When ordered Mg0.5Cd0.5Te in Amm2 is calculated with r2SCAN+rVV10, the electron band mass is 0.20 mₑ.

We ran r2SCAN meta-GGA on Mg4MnS5 in C2/m and found that its electron band mass is 3.70 mₑ.

We ran r2SCAN meta-GGA on AgRhSe2 in R-3m and found that its electron band mass is 0.26 mₑ.

We ran r2SCAN meta-GGA on Na5HgF8 in I-4 and found that its electron band mass is 28.00 mₑ.